bare Si(100), with buckled dimers (p(2×2)), F atom (bonded to Ta; F-Ta 1.83 Å) of intact adsorbed TaF5, coverage 0.85 per nm²; HSE06 ΔSCF on r2SCAN+rVV10 geometries (remark: not checked against measurements; partly dissociated, with a bond stretched by over 18%; less sure, as electrons probably drifted into a level that the hole pulls down); core-level F 1s binding-energy shift (relative to F bonded to Ta in gaseous TaF5, 1.88 Å from its heavy neighbour) -1.06 eV
N on O's site in amorphous InGaZnO4, at an O site originally bonded to Ga at 1.84 Å, Ga at 1.88 Å, Zn at 2.03 Å; HSE (remark: a learned potential made the glass; not checked against measurements, and a related check on crystals missed; the RPA puts such levels lower in energy; one site in one model); transition level below conduction band (+1/-1) 0.90 eV
gaseous Mo(C2H4)(CO)3⁺, doublet, cation of: tricarbonyl(ethylene)molybdenum; ωB97M-V//ωB97X-D3(BJ); electronic energy of the quartet relative to the doublet 0.23 eV
BiCl3 adsorbed on hydroxylated α-Al2O3(0001), with 15.3 bridging OH per nm², coverage 0.73 per nm², intact; r2SCAN+rVV10; deformation energy of the surface 1.10 eV; deformation energy of the adsorbate 0.93 eV; interaction energy of the deformed adsorbate and surface -4.01 eV; nonlocal dispersion term of the adsorption energy -0.47 eV; zero-point energy change on adsorption 0.01 eV; highest harmonic wavenumber of the adsorbate 251 cm-1
gaseous MoCl4; PBE0-D3(BJ)//ωB97X-D3(BJ) (remark: the singlet is spin-contaminated, so the true gap may be twice this); energy of the singlet relative to the triplet 35.2 kJ/mol
α-quartz SiO2, Li at an interstitial site; HSE (remark: a lower state may be missing; a further charge may be stable; this method missed its lab check); highest stable charge 1 e; lowest stable charge 0.00 e
gas-phase reaction e + RuHCl → RuCl + H⁺ + 2e; ωB97M-V//ωB97X-D3(BJ) (remark: not checked against measurements; unsure, as CCSD(T) disagrees; a ground state's spin is unsure); thermochemical threshold energy at 0 K 15.70 eV
the gas-phase reaction SnMe3(NEt2) → SnMe3(NHEt) + C2H4; ωB97M(2)//PBE0-D3(BJ) (remark: not checked against measurements); activation enthalpy at 298 K (one step) 251.9 kJ/mol
substitutional nitrogen impurity (N_O) in amorphous In-Ga-Zn-O of composition In:Ga:Zn = 3:1:1, n-type limit (EF at the CBM), chemical potentials set by ½N2 and ½O2, original first shell of the O site: Ga at 2.00 Å, In at 2.19, 2.32 and 2.34 Å; r²SCAN (remark: a learned potential made the glass; not checked against measurements, and a related check on crystals missed; a single hole may be bound too weakly; one site in one model); formation energy (charge 0) 4.94 eV
NiAl [No. 221], freestanding 1.21 nm (110) film, slab of 6 atomic layers, ordered F adlayer (8.6 atoms/nm²) on the top surface; r²SCAN (remark: not checked against measurements); adsorption energy per F atom (against ½ F2, negative if bound, without zero-point energy) -3.84 eV
Cu2O(100) with 5.6 bridging OH/nm² (model of native copper oxide), tetrakis(dimethylamido)hafnium adsorbed on a full inhibitor layer of butylphosphonic acid (bound by BuPO3H2 + OH* → PC4H10O3* + H2O; 5.6 per nm²), less one molecule per cell,, 1.43 nm² surface unit cell; optB88-vdW//r2SCAN+rVV10 (remark: not checked against measurements; the reference layer relaxed to a lower form); molecular adsorption energy (negative if bound) -1.01 eV
thermal ALD of Ir on Ir(111) from Ir(acac)3, then H2O2, doses: 10 Pa for 2 s then 100 Pa for 10 s, with 5 s purges, acac: acetylacetonate; a mean-field microkinetic model on rev-vdW-DF2 (worse than guessing on published processes) (remark: this model missed its lab check; the model has no sink for the precursor's carbon, so any that stays limits growth; no sign that the precursor is stable; rests on which adsorbates are assumed to crowd each other; the precursor may go on decomposing, so the real window may end far lower; the film may be impure; near this end, the outcome rests on a by-product's vapour pressure, which is very unsure); highest temperature of the ALD window (scanned from 50 to 400 °C) 325 °C